## AgAuScInO₄ in No. 160
r2SCAN+rVV10 results
density: 7.78 g/cm³
energy above competing phases: 29 meV/atom
cohesive energy: 5.02 eV/atom

## Be2GaSi2N5 in P21, (102) surface
r2SCAN meta-GGA results
remark: may be polar
surface energy: 2.02 J/m²

## PbB2O4 in Ama2
r2SCAN meta-GGA results
calculated band gap: 4.41 eV

## Ge₂BrF₃ in No. 19
r2SCAN+rVV10 results
volume: 19.5 Å³ per atom